When the (110) surface of CuInTe2 [I-42d] (ending in Te over CuIn) is calculated with r2SCAN+rVV10, the computed band gap at the surface is 0.46 eV.